Calculated properties

compound & symmetry & system & functional & remark & result \\
\hline
IGZO & P2/m, #10 & Sn_Ga–V_Ga, no cation disorder, net spin moment per supercell 1 μB in charge state -1 and 0 μB in charge state -2 & HISS & one charge is never the lowest (negative U); such values missed their lab check & vertical emission energy for radiative capture of an electron by the defect in charge state -1 0.76 eV; vertical absorption energy for exciting an electron from the defect at charge -2 to the conduction band 3.36 eV; classical (Franck-Condon) emission energy for radiative hole capture at charge -2 0.68 eV; vertical hole photoionization energy of the defect in charge state -1 3.29 eV \\
the reaction Rh(CH2CHCHCH2)(Cp)* → Rh(CH2CHCCH2)(Cp)* + H* on Rh(111) precovered with 7.6 CO per nm² & - & 1.57 nm² cell & r²SCAN+rVV10//rev-vdW-DF2 & the same calculation in rev-vdW-DF2 missed its lab check on clean surfaces' barriers; the slab's lower magnetic state isn't used & ETS − E(gas-phase reactant) -1.90 eV; transition-state energy relative to that on the clean surface, both referenced to the gas phase 0.79 eV \\
a-In-Zn-O (cation ratio In:Zn = 1:5) & - & H atom (of a hydroxyl; nearest O at 0.969 and 2.07 Å; its O has Zn at 1.97 Å (which has 5 O), Zn at 2.05 Å (5 O), Zn at 2.09 Å (5 O)) at interstitial H (charge +1; as a hydroxyl; nearest metals Zn at 2.4 Å, Zn at 2.5 Å, Zn at 2.5 Å, Zn at 2.6 Å and Zn at 2.6 Å) & r2SCAN & such values missed their lab check, which had only other elements; a learned potential made the glass; includes a lasting rearrangement of the glass & quadrupolar coupling C_Q(²H) 0.281 MHz; quadrupole asymmetry parameter η 0.03 \\
titanium & P63/mmc, #194 & free-standing (10-11) nanofilm (thickness 0.67 nm), 6 atomic planes, both surfaces ending in Ti 0.37 Å above the adjacent plane as cut & r2SCAN & this method missed its lab check on elements' work functions; magnetic here, unlike the bulk, perhaps spuriously & workfunction ϕ 4.06 eV \\
wurtzite zinc oxide & - & Te_O center, total magnetic moment 0 μB for q = +4 and 1 μB for q = +3, metastable configuration at q = +3 & HISS & the same atoms are lower as another defect; a lower electronic state was found; one charge is never the lowest (negative U); an unsure charge correction; one vibration describes it poorly; such barriers missed their lab check, and real ones can be far lower & classical barrier for electron capture at charge state +4 (configuration-coordinate diagram) 0.81 eV; Marcus-theory energy barrier to electron capture, initial charge +4 0.07 eV; classical barrier for hole capture at charge state +3 (configuration-coordinate diagram) 0.41 eV; hole capture barrier from Marcus theory (initial charge state +3) 0.10 eV \\
the reaction HCOOH* → CHOH* + O* on Ru(0001) precovered with 2.5 acac per nm² & - & 1.59 nm² cell, acac: acetylacetonate & optB88-vdW//rev-vdW-DF2 & the same calculation in rev-vdW-DF2 missed its lab check on clean surfaces' barriers; the clean surface's cell may differ in width & transition-state energy relative to that on the clean surface, both referenced to the gas phase 0.19 eV \\
oxidation of the Ge–Si bond in the SiGe cluster model GeH2(SiH3)-SiH3 by H2O2 in aqueous solution & - & 2 additional explicit water molecules, 1 M etchant, stepwise oxidation & LC-ωPBE-D3(BJ)/SMD//B3LYP-D4 & this method missed its lab check & relative Gibbs energy of the pre-reactive complex (25 °C, separated reactants as zero) 26.4 kJ mol⁻¹; ΔG of the pre-cleavage intermediate measured from the separated reactants at 25 °C 127.5 kJ mol⁻¹; Gibbs energy of the second transition state relative to the separated reactants (Ge-O forms, Ge-Si breaks, O-O breaks and H transfer, 25 °C) 158.7 kJ/mol; ΔGPC relative to isolated reactants (T = 25 °C) -393.3 kJ mol⁻¹ \\
aqueous cleavage of the Si-Ge bond of Si(OH)-Ge at a corner of a ten-atom cage cut from silicon and capped with H, as on a (111) face, with Si elsewhere (a cluster model of SiGe) by HF2⁻ & - & associative pathway, 3 additional explicit waters, etchant concentration 1 mol/L & PBE0-D3(BJ)/SMD//B3LYP-D4 & this method missed its lab check; the change with temperature is unreliable; rough, as its top isn't a saddle; ωB97M-V's barriers for Ge and SiGe are far above those from measured etch rates & common logarithm of the transition-state theory (TST) rate per bond per second in 1 molar etchant at 80 °C 1.7 \\
layered hexagonal Al0.67Sc0.33N (layers constrained to be planar) co-doped with 2.08% Zn on the cation sublattice and 2.08% O on the anion sublattice & - & σ = 0, single SQS configuration, Al31Sc16ZnN47O & LDA & the same calculation in HSE06 missed its lab check & calculated band-gap energy (counting any defect levels) 1.51 eV \\
α-cristobalite SiO2 (101) with silanol number αOH = 4.9 nm⁻² (single silanols) & - & C atom (in C4H11GaN2; bonded to 3 H and N; one of 3 alike) of the adsorbed product of the step O-Ga(NMe2)2* + H → O-Ga(NMe2)(NMeCH2)* + H2 (earlier: Ga(NMe2)3 monomer binds at O-H and loses NMe2 as HNMe2), coverage = 0.61/nm2 & HSE06 ΔSCF on r²SCAN+rVV10 geometries & not checked against measurements; the product may have lower forms & core-level C 1s binding-energy shift (relative to C bonded to 3 H and N in gaseous Ga(NMe2)3) 0.44 eV \\
rutile SnO2 & P42/mnm & F on O's site next to Zn on Sn's site, charge 0, spin 1/2, about Cs symmetry, nucleus: Sn with 6 O at 1.99 to 2.16 Å, 2.16 Å from the atom with the most spin & DD-PBE0 on HSE06 geometries & the isotropic part lacks core polarization & a_iso(¹¹⁹Sn) 123 MHz; anisotropic ¹¹⁹Sn hyperfine coupling constant b (A∥ = a + 2b) 6.32 MHz \\
zinc-blende gallium phosphide & F-43m, #216 & Pd_Ga center, charge -3, atom: Ga with 4 P at 2.30 to 2.38 Å, 3.8 Å from the defect & PBEsol ΔSCF on r²SCAN geometries & such values missed their lab check, which had only other elements; one k-point can split like atoms by about 0.3 eV & ΔBE(Ga 2p) vs. defect-free bulk -1.01 eV \\
clean Cu(100) surface after addition of 7.9 Cl/nm² & - & recoil ejection of Cu from the surface, surface-normal outward recoil, Cu with 8 Cu-Cu / 2 Cu-Cl bonds to the surface, 1.66 Å below the topmost atom, lateral cell 1.01 nm², 0 K & PBEsol on r²SCAN geometries & the same calculation in r2SCAN missed its lab check on differences between elements' cohesive energies & vertical dissociation energy for removing a neutral copper atom at fixed geometry 4.57 eV \\
one Cl atom on free-standing monolayer h-BN with an O-substituted single B vacancy (its 3 rim atoms replaced by O) & - & - & RPBE-D3(0) on r²SCAN+rVV10 geometries & r2SCAN+rVV10 missed the one such barrier measured; bonds of the sheet break open; the atom probably desorbs more easily than it passes; partly strain, at r2SCAN+rVV10's lattice constant & energy barrier for passing through the sheet from the landing site 3.38 eV \\
the aqueous reaction H2O2 + GeF(OH)(SiH3)2 → H2O + GeF(OH)(SiH3)(OSiH3) & - & undissociated molecules at 1 mol/L in pure water, no explicit solvent & LC-ωPBE-D3(BJ)/SMD//B3LYP-D4 & checked against only a few measurements & Gibbs free energy change for the reaction at 25 °C -448.9 kJ mol⁻¹ \\
4H-SiC & P63mc & C on Si's site next to F on C's site, 4H polytype, charge 0, spin 1/2, on the hexagonal site of Si and the quasi-cubic site of C, about Cs symmetry, nucleus: C with 1 C at 1.57 Å and 3 Si at 1.91 to 2.00 Å, 1.57 Å from the atom with the most spin & PBEsol on HSE06 geometries & - & isotropic ¹³C hyperfine coupling constant -16.0 MHz; axial component b of the carbon-13 hyperfine tensor (A∥ = a + 2b) 0.88 MHz; atomic spin population (Voronoi partitioning) 0.013 electrons \\
amorphous SiCN:H with a hydrogen content of 21 at.% (simulation cell Si46N32C26H28) & - & reaction Si-H + HBr → Si-Br + H2 of one molecule with one Si-H bond, at one 1.5 Å bond picked as typical, with the attacked Si bonded to H at 1.50, C at 1.82, C at 1.84 and C at 1.88 Å, and the leaving H to 1 Si, with the molecule beside it, before it reacts & r²SCAN+rVV10 & the glass is a bond-switching model; other bonds change too & Bader charge on Si at the site of attack 2.76 e; leaving H Bader charge -0.68 e; Bader charge q of the Br from the incoming molecule -0.09 e; Bader charge on the transferred H atom 0.10 e \\
N2H4 adsorbed on amorphous HfO2 with 6.7 F per nm² & - & coverage 0.84 per nm², intact & r²SCAN+rVV10 & one small patch, and a learned potential made the glass; the surface is metastable, as it has a lower form; a bond of the surface opens & net Bader charge of the adsorbate 0.17 e; vacuum energy level shift on adsorption -0.86 eV \\
a-In–Ga–Zn–O with cation ratio In:Ga:Zn = 1:2:1 & - & In atom (bonded to 5 O at 2.01 to 2.27 Å), defect-free quenched configuration #6 & r²SCAN with semicore states & such values missed their lab check, which had only other elements; a learned potential made the glass & ¹¹⁵In NQCC (C_Q) -158 MHz \\
Cl_ad on free-standing 1L 2H-WS2 at ε_biax = −2% & - & - & HSE06 & a charge is only barely stable & most positive stable charge state 1 e; minimum stable charge state -1 e \\
β-Si3N4(0001) with surface densities of 6.0 nm⁻² for NH2 and 6.0 nm⁻² for NH & - & band of the Hf-N stretch of N bonded to two C and Hf (mixed with the rock of CH3 bonded to N; one mode per cell) at the reacting site after the step N-H* + Hf(NMe2)4 → N-Hf(NMe2)3* + HNMe2, in-plane cell area of 1.5 nm² & rev-vdW-DF2 & such values missed their lab check in r2SCAN+rVV10; the product may have lower forms; less sure, as it couples to atoms that were held & ω_harm 514 1/cm \\
gas-phase reaction CoMe(CO)4 → CoMe(CO)3 + CO & - & - & a collision-limit estimate on r²SCAN-D4//PBE0-D3(BJ) & not checked against measurements; a ground state's spin is unsure & maximum possible log10 k∞ at 200 °C, k∞ in s⁻¹ 1.5 \\
Mg substituting for Si at the coincidence interface of Si-terminated CoSi2(111) with β-Si3N4(0001) & - & one solute atom per 0.49 nm², matched at 4:1 surface cells, rotated by 0°, Si3N4 strained by -1.2% and -1.2% & r2SCAN & this method missed its lab check; an idealized interface, with no sites tried inside the Si3N4; depends on the coverage, as the cell is narrow; the fracture surfaces are metastable; includes a transfer of charge that parted faces wouldn't have & Rice-Wang change in cleavage work per impurity atom (negative when embrittling), impurity left on the Si3N4 side of the cleaved interface -0.94 eV; segregation-induced change in W_sep per unit area (solute staying on the Si3N4 fracture surface) -0.31 J/m² \\
a-In-Ga-O (cation ratio In:Ga = 2:1) & - & O atom (neighbours In at 2.02 Å (which has 5 O), In at 2.04 Å (5 O), In at 2.14 Å (6 O)), quenched structure 6, no defects, broadening of 1 eV, energy axis shifted so the ZnO peak matches experiment & r²SCAN with a full core hole & not checked against measurements; a learned potential made the glass & oxygen K-edge photoabsorption cross section at peak 1 of 4 0.86 Mb; cross section at the 2nd of 4 maxima in the O K-edge NEXAFS 0.78 Mb; σ_peak (O K-edge XAS, peak 3 of 4) 0.85 Mb; cross section at the 4th of 4 maxima in the O K-edge XANES 0.34 Mb \\